DFT results

free pair of neutral oxygen and xenon atoms, lowest-lying electronic state obtained
functional: scalar-relativistic r2SCAN
E_HOMO at R = 0.2 Å: -2.60 eV
E_HOMO at R = 0.25 Å: -2.82 eV
E_HOMO at R = 0.3 Å: -3.28 eV
E_HOMO at R = 0.35 Å: -3.93 eV
E_HOMO at R = 0.4 Å: -4.16 eV
E_HOMO at R = 0.45 Å: -3.95 eV

free pair of neutral neon and indium atoms, lowest-lying electronic state obtained
functional: scalar-relativistic r2SCAN
E_HOMO at R = 3 Å: -3.02 eV

an isolated pair of neutral Ge and W atoms, lowest electronic state found
functional: scalar-relativistic r2SCAN
E_HOMO at R = 0.35 Å: -5.68 eV
E_HOMO at R = 0.4 Å: -5.27 eV
E_HOMO at R = 0.45 Å: -5.20 eV
E_HOMO at R = 0.5 Å: -5.13 eV
E_HOMO at R = 0.6 Å: -5.59 eV
E_HOMO at R = 0.7 Å: -5.58 eV

free pair of neutral cadmium and platinum atoms, lowest-lying electronic state obtained
functional: scalar-relativistic r2SCAN
E_HOMO at R = 0.9 Å: -6.72 eV
E_HOMO at R = 1 Å: -6.30 eV
E_HOMO at R = 1.1 Å: -5.56 eV
E_HOMO at R = 1.2 Å: -5.08 eV
E_HOMO at R = 1.3 Å: -4.88 eV
E_HOMO at R = 1.4 Å: -4.79 eV

an isolated pair of neutral Sr and Re atoms, lowest electronic state found
functional: scalar-relativistic r2SCAN
E_HOMO at R = 0.8 Å: -4.43 eV
E_HOMO at R = 0.9 Å: -5.82 eV
E_HOMO at R = 1 Å: -5.05 eV
E_HOMO at R = 1.1 Å: -4.71 eV
E_HOMO at R = 1.2 Å: -4.50 eV
E_HOMO at R = 1.3 Å: -4.37 eV

free pair of neutral phosphorus and arsenic atoms, lowest-lying electronic state obtained
functional: scalar-relativistic r2SCAN
E_HOMO at R = 0.5 Å: -2.52 eV
E_HOMO at R = 0.6 Å: -2.47 eV
E_HOMO at R = 0.7 Å: -2.93 eV
E_HOMO at R = 0.8 Å: -3.37 eV
E_HOMO at R = 0.9 Å: -3.70 eV
E_HOMO at R = 1 Å: -4.08 eV

an isolated pair of neutral C and Bi atoms, lowest electronic state found
functional: scalar-relativistic r2SCAN
E_HOMO at R = 1.1 Å: -3.34 eV
E_HOMO at R = 1.2 Å: -4.22 eV
E_HOMO at R = 1.3 Å: -5.03 eV
E_HOMO at R = 1.4 Å: -5.69 eV
E_HOMO at R = 1.5 Å: -6.20 eV
E_HOMO at R = 1.6 Å: -6.60 eV

an isolated pair of neutral Li and Pb atoms, lowest electronic state found
functional: scalar-relativistic r2SCAN
E_HOMO at R = 1.5 Å: -4.01 eV
E_HOMO at R = 1.6 Å: -4.08 eV
E_HOMO at R = 1.8 Å: -4.27 eV
E_HOMO at R = 2 Å: -4.28 eV
E_HOMO at R = 2.2 Å: -4.06 eV

free pair of neutral lutetium and thallium atoms, lowest-lying electronic state obtained
functional: scalar-relativistic r2SCAN
E_HOMO at R = 1 Å: -4.06 eV
E_HOMO at R = 1.1 Å: -4.12 eV
E_HOMO at R = 1.2 Å: -4.18 eV
E_HOMO at R = 1.3 Å: -3.97 eV
E_HOMO at R = 1.4 Å: -3.70 eV
E_HOMO at R = 1.5 Å: -3.43 eV

free pair of neutral aluminum and iron atoms, lowest-lying electronic state obtained
functional: scalar-relativistic r2SCAN
E_HOMO at R = 0.15 Å: -3.26 eV
E_HOMO at R = 0.2 Å: -3.34 eV
E_HOMO at R = 0.25 Å: -3.00 eV
E_HOMO at R = 0.3 Å: -5.97 eV
E_HOMO at R = 0.35 Å: -5.71 eV
E_HOMO at R = 0.4 Å: -5.43 eV

free pair of neutral scandium and krypton atoms, lowest-lying electronic state obtained
functional: scalar-relativistic r2SCAN
E_HOMO at R = 0.6 Å: -2.83 eV
E_HOMO at R = 0.7 Å: -2.78 eV
E_HOMO at R = 0.8 Å: -2.42 eV
E_HOMO at R = 0.9 Å: -3.09 eV
E_HOMO at R = 1 Å: -3.90 eV
E_HOMO at R = 1.1 Å: -3.27 eV

an isolated pair of neutral V and Ga atoms, lowest electronic state found
functional: scalar-relativistic r2SCAN
E_HOMO at R = 0.6 Å: -2.83 eV
E_HOMO at R = 0.7 Å: -3.39 eV
E_HOMO at R = 0.8 Å: -3.34 eV
E_HOMO at R = 0.9 Å: -3.56 eV
E_HOMO at R = 1 Å: -3.88 eV
E_HOMO at R = 1.1 Å: -3.86 eV

free pair of neutral copper and mercury atoms, lowest-lying electronic state obtained
functional: scalar-relativistic r2SCAN
E_HOMO at R = 0.35 Å: -3.64 eV
E_HOMO at R = 0.4 Å: -3.66 eV
E_HOMO at R = 0.45 Å: -3.71 eV
E_HOMO at R = 0.5 Å: -3.32 eV
E_HOMO at R = 0.6 Å: -3.33 eV
E_HOMO at R = 0.7 Å: -3.95 eV

an isolated pair of neutral Rh and Sb atoms, lowest electronic state found
functional: scalar-relativistic r2SCAN
E_HOMO at R = 0.8 Å: -5.05 eV
E_HOMO at R = 0.9 Å: -4.66 eV
E_HOMO at R = 1 Å: -5.05 eV
E_HOMO at R = 1.1 Å: -4.79 eV
E_HOMO at R = 1.2 Å: -4.90 eV
E_HOMO at R = 1.3 Å: -4.36 eV

an isolated pair of neutral H and Ge atoms, lowest electronic state found
functional: scalar-relativistic r2SCAN
E_HOMO at R = 0.6 Å: -5.62 eV
E_HOMO at R = 0.7 Å: -5.08 eV
E_HOMO at R = 0.8 Å: -4.91 eV
E_HOMO at R = 0.9 Å: -4.79 eV
E_HOMO at R = 1 Å: -4.71 eV
E_HOMO at R = 1.1 Å: -4.66 eV

free pair of neutral tellurium and lead atoms, lowest-lying electronic state obtained
functional: scalar-relativistic r2SCAN
E_HOMO at R = 0.9 Å: -2.95 eV
E_HOMO at R = 1 Å: -2.80 eV
E_HOMO at R = 1.1 Å: -3.09 eV
E_HOMO at R = 1.2 Å: -3.48 eV
E_HOMO at R = 1.3 Å: -3.84 eV
E_HOMO at R = 1.4 Å: -4.14 eV

free pair of neutral arsenic and tungsten atoms, lowest-lying electronic state obtained
functional: scalar-relativistic r2SCAN
E_HOMO at R = 0.35 Å: -2.23 eV
E_HOMO at R = 0.4 Å: -2.04 eV
E_HOMO at R = 0.45 Å: -1.99 eV
E_HOMO at R = 0.5 Å: -2.55 eV
E_HOMO at R = 0.6 Å: -4.30 eV
E_HOMO at R = 0.7 Å: -4.19 eV

free pair of neutral palladium and tellurium atoms, lowest-lying electronic state obtained
functional: scalar-relativistic r2SCAN
E_HOMO at R = 0.35 Å: -4.28 eV
E_HOMO at R = 0.4 Å: -4.72 eV
E_HOMO at R = 0.45 Å: -5.08 eV
E_HOMO at R = 0.5 Å: -6.03 eV
E_HOMO at R = 0.6 Å: -4.94 eV
E_HOMO at R = 0.7 Å: -3.87 eV

free pair of neutral carbon and cobalt atoms, lowest-lying electronic state obtained
functional: scalar-relativistic r2SCAN
E_HOMO at R = 1.4 Å: -4.65 eV

free pair of neutral neon and tantalum atoms, lowest-lying electronic state obtained
functional: scalar-relativistic r2SCAN
E_HOMO at R = 0.25 Å: -3.84 eV
E_HOMO at R = 0.3 Å: -3.27 eV
E_HOMO at R = 0.35 Å: -3.02 eV
E_HOMO at R = 0.4 Å: -2.97 eV
E_HOMO at R = 0.45 Å: -2.96 eV
E_HOMO at R = 0.5 Å: -2.93 eV

free pair of neutral carbon and rubidium atoms, lowest-lying electronic state obtained
functional: scalar-relativistic r2SCAN
E_HOMO at R = 0.125 Å: -3.83 eV
E_HOMO at R = 0.15 Å: -3.78 eV
E_HOMO at R = 0.2 Å: -3.71 eV
E_HOMO at R = 0.25 Å: -3.65 eV
E_HOMO at R = 0.3 Å: -3.42 eV
E_HOMO at R = 0.35 Å: -3.67 eV

an isolated pair of neutral In and Tl atoms, lowest electronic state found
functional: scalar-relativistic r2SCAN
E_HOMO at R = 1.5 Å: -5.51 eV
E_HOMO at R = 1.6 Å: -5.26 eV
E_HOMO at R = 1.8 Å: -4.91 eV
E_HOMO at R = 2 Å: -4.64 eV
E_HOMO at R = 2.2 Å: -4.40 eV
E_HOMO at R = 2.4 Å: -4.20 eV

free pair of neutral palladium and rhenium atoms, lowest-lying electronic state obtained
functional: scalar-relativistic r2SCAN
E_HOMO at R = 0.4 Å: -4.37 eV
E_HOMO at R = 0.45 Å: -4.00 eV
E_HOMO at R = 0.5 Å: -3.69 eV
E_HOMO at R = 0.6 Å: -4.68 eV
E_HOMO at R = 0.7 Å: -4.09 eV
E_HOMO at R = 0.8 Å: -4.01 eV

free pair of neutral selenium and mercury atoms, lowest-lying electronic state obtained
functional: scalar-relativistic r2SCAN
E_HOMO at R = 1.4 Å: -6.19 eV
E_HOMO at R = 1.5 Å: -6.11 eV
E_HOMO at R = 1.6 Å: -6.05 eV
E_HOMO at R = 1.8 Å: -5.93 eV
E_HOMO at R = 2 Å: -5.80 eV
E_HOMO at R = 2.2 Å: -5.65 eV